Computed values

1T-PtSe2 (space group P-3m1, No. 164), +2.4% strain applied along the [1-100] axis
functional: PBE+D3(BJ)
average strain perpendicular to the loading direction: -0.886 %